Computed values

m-ZrO2, complex formed by an O-site vacancy and H at an interstitial site, charge -2, spin 1/2, on the O site with 4 Zr at a mean 2.21 Å, about C1 symmetry, nucleus: Zr with 1 H at 2.07 Å and 6 O at 2.07 to 2.31 Å, 3.27 Å from the atom with the most spin by hybrid DFT (HSE06) (remark: not checked against measurements) -> quadrupole coupling eQVzz/h of ⁹¹Zr 25.3 MHz, field-gradient asymmetry η 0.80